Computed values

We ran r2SCAN on AlBiPAs in R3m and found that its density of states within about 0.2 eV of the Fermi energy is 0.281 states/eV per atom.

When AgPdY₂ in P4/mmm (-2% biaxial strain in the (110) plane) is calculated with optB88-vdW (remark: doubtful), the density of states within about 0.2 eV of the Fermi energy is 0.800 states/eV per atom and the mean Fermi velocity ⟨vF⟩ is 4.582 10⁵ m/s.

We ran r2SCAN on InAuNi in Imma (+3% uniaxial strain along [010]) and found that its density of states within about 0.2 eV of the Fermi energy is 0.408 states/eV per atom, its strain-induced change in total energy is 3.834 meV atom⁻¹ and its applied uniaxial stress (σ > 0 for tension) is 2.271 GPa.

When WRh2Al in P4/mmm is calculated with r²SCAN+rVV10 (remark: doubtful: the average over energy may be far from the value at the Fermi level itself, and can even change the other way), the density of states within about 0.2 eV of the Fermi energy is 0.268 states/eV per atom and the mean Fermi velocity ⟨vF⟩ is 6.809 10⁵ m/s.